Computed values

At the GGA-PBEsol level, a neutral B interstitial defect (B_i) in NbMo15 (Pm-3m) (32-atom cell, Nb-rich) shows a defect formation energy of 1.79 eV.

According to HSE06, a neutral O vacancy (VO) (site 1 of 8) in BaSr3Zr4O12 (Pm) (40-atom cell, from the pure elements) (remark: doubtful: it includes the strain energy of another functional's geometry) has a defect formation energy of 6.77 eV.